Calculated properties

crystal & system & method & remark & oxygen-17 quadrupolar coupling C_Q [MHz] \\
\hline
amorphous InGaZnO4 (cooled at 3 K/ps) & O atom (bonded to 1 Ga and 2 Zn; 3.39 Å from the defect) at an O vacancy holding two H (charge 0; as two H on metals; the missing O was bonded to 3 Ga; nearest metals Ga at 1.6 Å, Ga at 2.1 Å, Ga at 2.8 Å, Ga at 2.9 Å and Zn at 3.3 Å) & HSE06 on r²SCAN geometries & such values missed their lab check; a learned potential made the glass; includes a lasting rearrangement of the glass & -4.61 \\